Calculated properties

## HfRuTiZn (I4/mmm, #139)
HISS results
wavenumber of the lowest-lying optical phonon at the Brillouin zone centre (negative if imaginary): 112.4 cm⁻¹

## CaCd2O4Rb2 (C2/m, #12)
LDA results
wavenumber of the lowest-lying optical phonon at the Brillouin zone centre (negative if imaginary): 73.74 cm⁻¹